Crystal, Symmetry, System, Functional, out-of-plane strain normal to (0001) [%]
rhombohedral lanthanum zinc titanate, "R-3, rhombohedral", -3% biaxial strain in the (0001) plane, PBEsol, 2.735
hexagonal yttrium scandate, "P6_3/mmc, hexagonal", +1.5% biaxial strain in the (0001) plane, PBE, -1.431